Simulation summary

Task: estimate the r2SCAN+U+rVV10 result for C4H9Li2MoNO9 [C2/m].
Answer: density-of-states mass of conduction electrons 13 mₑ, 300 K effective density of conduction-band states N$_{C}$ 1.1e+21 per cm³, energy separation between the two lowest conduction bands 0.09 eV, m$_{h}$ 5.9 mₑ, m$_{h}$* (DOS) 6.3 mₑ and N$_{v}$ at 300 K 4e+20 per cm³